| Formula | Symmetry | Case | Method | Remark | Magnetic moment of Mo [μB] |
|---|---|---|---|---|---|
| Cu (copper) | Fm-3m, cubic | Mo impurity on the (111) surface, unreconstructed, with the A step (close-packed, with a square microfacet), on the vicinal (557) surface with terraces 12.4 Å wide, one Mo per 7.6 Å of step, with Mo as an adatom on the terrace, in an fcc hollow | RPBE on rescaled PBEsol geometries | relaxed with another moment than this method's | 3.6 |